Computed values

crystal  symmetry  system  functional  ionization potential (IP) [eV]
AgBiS₂(011̄2) slab  R3̄m  terminated by a half layer of S, with AgBi beneath, from the bulk band edges  DFT-HSE06  5.57